Simulation summary

Crystal  Space group  System  Theory  Result
tetragonal BAl₄As₄Sb  I4̄m2  [100], [001] shear strain component = +3%  r2SCAN  minimum optical phonon frequency ω_min at the Γ point (imaginary modes negative) 61.66 1/cm
monoclinic Y₄CNS₂  P2/m  -  PBEsol  minimum optical phonon frequency ω_min at the Γ point (imaginary modes negative) 134.3 1/cm; e-ph coupling constant 0.265; electron mean free path at room temperature 11.47 nm